Simulation summary

## gaseous YCp3, name: tris(cyclopentadienyl)yttrium
ωB97M-V//ωB97X-D3(BJ) results
remark: more diffuse functions might bind the anion more
Y 4d share of the extra electron's orbital in the relaxed anion: 56 %
C 2p share of the extra electron's orbital in the relaxed anion: 17 %
Y 5s share of the extra electron's orbital in the relaxed anion: 16 %
share of the extra electron's orbital in the relaxed anion that lies outside the free atoms' occupied shells: 11 %
root-mean-square radius of the extra electron's orbital in the relaxed anion: 2.4 Å

## polar Pca2₁ phase of Hf₀.₅Zr₀.₅O₂ with 3.12 cat.% Ca and compensating vacancies on 1.56% of O sites, -1% biaxially strained (111) film, disorder represented by a single Zr₁₆Hf₁₅CaO₆₃ SQS, concerted polarization flip via Pbcm as the oxygens pass between cations from one side of their plane to the other
r²SCAN results
remark: the same calculation in r2SCAN+rVV10 missed its lab check; real films switch at far lower fields
intrinsic coercive field from the path's steepest slope (forward): 17.3 MV/cm
intrinsic coercive field from the path's steepest slope (backward): 17.5 MV/cm

## c-silicon, substitutional oxygen atom, lowest-energy configuration for each charge state
HSE results
lowest principal value of the elastic dipole (positive if it expands the crystal) (charge +1, Fermi level at the valence band top): -11.5 eV
middle principal value of the elastic dipole (positive if it expands the crystal) (charge +1, Fermi level at the valence band top): -0.3 eV
highest principal value of the elastic dipole (positive if it expands the crystal) (charge +1, Fermi level at the valence band top): 3.5 eV

## diamond (carbon), substitutional cobalt atom
HSE results
remark: this method missed its lab check on levels
emission width at 300 K (hole capture at charge -1): 0.35 eV

## aqueous-phase reaction of F⁻ with Si(SiH₃)₂(OH)-SiH₃ (Si cluster model) that breaks the Si-Si bond, associative attack at 1 molar etchant, with 6 more water molecules included explicitly
ωB97M-V/SMD//B3LYP-D4 results
remark: this method missed its lab check; no saddle was found, so a constrained structure stands in for it
electronic energy of the second transition state relative to the separated reactants (Si-Si breaks): 8.0 kJ/mol

## O-precovered Ru(0001) (0.25 ML, hcp sites, 2×2), C atom (bonded to 3 H and C; one of 2 alike) of intact adsorbed Ru(EtCp)2, coverage = 0.99/nm2
r2SCAN on r2SCAN+rVV10 geometries results
remark: the hole is probably overscreened in this small cell
Bader charge of C (with the core hole, counting its charge): -1.10 e
adsorbate's gain of Bader electrons with the core hole (which overstates the charge transfer): 0.36

## the reaction Ti(NH3)Cl3* → Ti(HCl)(NH2)Cl2* on N/Ti-terminated TiN(100)
harmonic transition-state theory on optB88-vdW//rev-vdW-DF2 results
remark: the same calculation in rev-vdW-DF2 missed its lab check on barriers; further bonds break past the saddle
log10 of the forward rate constant in s⁻¹ (200 °C): -4.5
log10 of the forward rate constant in s⁻¹ (300 °C): -1.4
log10 of the forward rate constant in s⁻¹ (400 °C): 0.8
log10 of the backward rate constant in s⁻¹ (300 °C): 9.0

## parallel bilayer of H-WTe2 on H-MoTe2 in AbA CaC stacking, atomic planes listed from the bottom, A/B/C for anions, layers strained to share one in-plane unit cell
optB86b-vdW results
remark: not checked against measurements
valence band maximum relative to the vacuum above: -4.866 eV
conduction band minimum relative to the vacuum above: -3.823 eV

## EI fragmentation VO₂(OH) + e⁻ → [OH]⁺ + VO₂ + 2e⁻ (gas phase)
B2GP-PLYP-D3(BJ)//ωB97X-D3(BJ) results
remark: not checked against measurements
thermochemical threshold energy at 0 K: 17.97 eV

## reaction InBr₃(C₂H₄)(g) → InBr₂(C₂H₄)(g) + Br(g)
ωB97M-V//ωB97X-D3(BJ) results
remark: not checked against measurements
bond dissociation energy at 0 K: 3.28 eV

## Q³ α-cristobalite SiO₂(101) surface (4.9 SiOH nm⁻²), band of the bend of OH bonded to Si (4 modes per cell) at the reacting site after the step O-H* + SiMe3Cl → O-SiMe2Cl* + CH4, cell area 1.6 nm²
rev-vdW-DF2 results
remark: not checked against measurements; the product may have lower forms
infrared intensity (per cell, field normal to the surface): 200 km/mol

## free-standing SnO₂ in the rutile structure (P42/mnm, (100) slab, thickness = 10 cation layers), clean surface
r2SCAN+rVV10 results
remark: not checked against measurements
mean bond length in cation layer 1 (counted from the surface, mean of both faces): 2.046 Å
mean bond length in cation layer 2 (counted from the surface, mean of both faces): 2.061 Å
mean bond length in cation layer 3 (counted from the surface, mean of both faces): 2.062 Å
mean bond length in cation layer 4 (counted from the surface, mean of both faces): 2.062 Å
mean bond length in cation layer 5 (counted from the surface, mean of both faces): 2.062 Å

## W native oxide, modeled as a-WO₃ with 4.1 OH/nm², reaction O-H* + Ru(dmpd)2 → O-Ru(dmpd)* + Hdmpd (Ru(dmpd)2 = bis(2,4-dimethylpentadienyl)ruthenium), 1.46 nm² slab cell, gas phase at 10 Pa
transition-state theory on rev-vdW-DF2//r2SCAN+rVV10 results
remark: this method missed its lab check on sticking probabilities; a lower path may exist; one patch of a glass that a learned potential made; the saddle may be that of another motion
log10 of the net rate per site in s⁻¹, ignoring competing reactions (150 °C): 4.2
log10 of the net rate per site in s⁻¹, ignoring competing reactions (250 °C): 4.1
log10 of the net rate per site in s⁻¹, ignoring competing reactions (350 °C): 4.0
log10 of the net rate per site in s⁻¹, ignoring competing reactions (450 °C): 3.8

## clean Ge(001)-(2×1), reaction SiH4(g) → SiH3* + H* (dissociative adsorption; SiH3 goes to the Sn atom and H to the Ge atom) at the two atoms of one dimer (bare Ge and bare Sn), 2.56 nm² surface cell
r2SCAN+rVV10 results
remark: the saddle covers only part of the step
Si-Sn distance at the transition state (a bond that the reaction forms): 3.38 Å
H-Ge distance at the transition state (a bond that the reaction forms): 1.62 Å
Si-H distance at the transition state (a bond that the reaction breaks): 1.97 Å
lower bound on the transition state's imaginary frequency: 269 cm-1

## low-density a-InGaZnO₄ (ρ = 5.24 g/cm³), O atom (bonded to 1 Ga and 2 Zn; 3.95 Å from the defect) at an O vacancy (charge 0; the missing O was bonded to 2 In and 2 Zn; nearest metals In at 1.8 Å, In at 2.2 Å, Zn at 2.5 Å and Zn at 2.6 Å)
r²SCAN results
remark: such values missed their lab check; a learned potential made the glass
quadrupole coupling C_Q of ¹⁷O: 4.50 MHz
field-gradient asymmetry η: 0.63

## AlH₃(N(CH₃)₃)* → AlH₂(N(CH₃)₃)* + H* on W(110)
rev-vdW-DF2 results
remark: it probably has a faster way to split
Al-H distance in the transition state (breaking bond): 2.06 Å
magnitude of the transition state's imaginary frequency (rigid slab): 461 cm-1
net Bader charge on the adsorbate in the transition state: 0.11 e
zero-point correction to the forward barrier: -0.05 eV

## O vacancy near the amorphous Al₂O₃/amorphous In₃GaZn₂O₈ interface, site in the amorphous Al₂O₃ film, 0.4 Å off interface 1, CN = 3 (Al)
HSE results
remark: one site in one model; one charge is only metastable; not converged with the cell's size; a lower structure may be missing; this method missed its lab check; includes rebonding
vertical level above valence band of amorphous In3GaZn2O8 (charge +1 to +2): 1.57 eV
relaxation energy after the vertical transition (charge +1 to +2): 3.47 eV
mass-weighted displacement ΔQ between the charge states (+2/+1): 17.8 amu^½ Å

## reaction chain-C6* → CCCCC* + C* on Ni-terminated δ-Ni2Si(100) (axes b < a < c), chain-C6: a chain of bare carbon atoms
harmonic transition-state theory on rev-vdW-DF2 results
remark: this method missed its lab check on barriers; the barrier may be too low, as DFT didn't follow the whole path
log10 of the forward rate constant in s⁻¹ (200 °C): -4.1
log10 of the forward rate constant in s⁻¹ (300 °C): -1.2
log10 of the forward rate constant in s⁻¹ (400 °C): 0.9
log10 of the backward rate constant in s⁻¹ (300 °C, per site at unit coverages): 7.5

## α-Al2O3 (R-3c), Mn on Al's site, charge +1, 3 unpaired electrons
r²SCAN results
on-site force constant of Mn (softest direction): 32.1 eV/Å²
on-site force constant of Mn (intermediate direction): 34.1 eV/Å²
on-site force constant of Mn (stiffest direction): 34.1 eV/Å²

## the gas-phase dissociative ionization e⁻ + Se(SH)2 → Se(SH)⁺ + SH + 2 e⁻
PBE0-D3(BJ)//ωB97X-D3(BJ) results
remark: not checked against measurements; a ground state's spin is unsure
thermochemical threshold energy at 0 K: 11.24 eV

## the reaction Si2H6* + Cl* → SiH3SiH2* + HCl* on Si-terminated IrSi(011) (axes b < a < c)
harmonic transition-state theory on RPBE//rev-vdW-DF2 results
log10 of the forward rate constant in s⁻¹ (200 °C, per site at unit coverages): -0.1
log10 of the forward rate constant in s⁻¹ (300 °C, per site at unit coverages): 2.1
log10 of the forward rate constant in s⁻¹ (400 °C, per site at unit coverages): 3.6

## monoclinic zirconia, palladium-on-zirconium substitution, charge 0, atom: Pd with 6 O at 1.96 to 2.15 Å, part of the defect
PBEsol ΔSCF on r2SCAN geometries results
remark: such values missed their lab check, which had only other elements; less sure, as charge may have moved towards the hole
core-level Pd 3d binding-energy shift (relative to Pd on Zr's site at charge -2): 2.85 eV

## Ru adatom on free-standing 1H-MoS₂ monolayer with a θ = 21.8° 5-7 tilt GB featuring S-S bonds
rev-vdW-DF2 on r2SCAN+rVV10 geometries results
remark: not checked against measurements; a trap on the path costs more to leave; assumes that the spin changes freely; leaving the opening costs more
barrier to pass through the sheet from where it lands: 0.30 eV

## ligand redistribution WF₆(g) + AlH₃(g) → WHF₅(g) + AlH₂F(g)
ωB97X-D3(BJ) results
W-F distance (reacting bond in the first reactant): 1.84 Å
W-F Mayer bond order (reacting bond in the first reactant): 1.09
Hirshfeld charge on the W in the first reactant: 0.99 e
Al-H distance (reacting bond in the second reactant): 1.59 Å
Al-H Mayer bond order (reacting bond in the second reactant): 0.95
Hirshfeld charge on the Al in the second reactant: 0.49 e